DFT results

1. Mg2Zn3O5 in Imm2, N substituting for O (next to 3 Mg and 1 Zn), 20% N: WC (remark: doubtful) computed largest gap near EF 0.389 eV; vs lab value: Zn0.6Mg0.4O (alloy, wurtzite, P63mc): optical gap = 4.35 eV (film, 298 K, approximate, excitonic absorption edge, barrier layers, optical transmittance)
2. eta2-AlCu in C2/m, (100) surface, 8.9 Å film: PBE surface energy per unit area 1.32 J m-2